Computed values

Task: estimate the r²SCAN result for (100) cleavage through a layer of substitutional P on Si sites in Si (silicon) (Fd-3m, #227) (1.69 P atoms/nm² (1 per 4 primitive surface cells), charge-neutral supercell, cleaved between atomic layers 1.36 Å apart) (remark: not checked against measurements).
Answer: change in work of separation per P solute atom vs. the undoped crystal, without surface relaxation -1.81 eV, maximum traction under rigid separation 31.9 GPa and relative change in maximum cleavage stress compared with the pristine crystal -5.4 %

Task: estimate the RPBE on rescaled PBEsol geometries result for (0001) cleavage through a layer of substitutional P on Co sites in Co (cobalt) (P63/mmc, #194) (4.78 P atoms/nm² (1 per 4 primitive surface cells), charge-neutral supercell, cleaved between atomic layers 1.98 Å apart) (remark: not checked against measurements).
Answer: change in work of separation per P solute atom vs. the undoped crystal, without surface relaxation -1.04 eV, σ_max of the rigid traction–separation curve (estimated at the PBEsol peak position) 24.9 GPa and relative change in cohesive strength vs. the pure crystal (estimated at the separation where the PBEsol traction peaks) -14.0 %